compound  system  method  remark  result
*CH<sub>3</sub>C(CH<sub>3</sub>)O → *CH<sub>3</sub>C(CH<sub>2</sub>)O + *H over Ru(0001)  -  optB88-vdW//rev-vdW-DF2  not checked against measurements  reaction energy E<sub>rxn</sub>, non-interacting separate adsorbates -0.49 eV
clean Mo(110)  reaction GaMe3 → GaMe2* + Me* (GaMe3 = trimethylgallium) at a full inhibitor layer of aniline (bound by aniline → C6H6N* + ½ H2; 2.6 per nm²), 1.54 nm² supercell  rev-vdW-DF2//r2SCAN+rVV10  not checked against measurements; its electronic state is in doubt; the inhibitors move aside, over an unknown barrier  reaction energy from the separated reactants to the adsorbed products 0.57 eV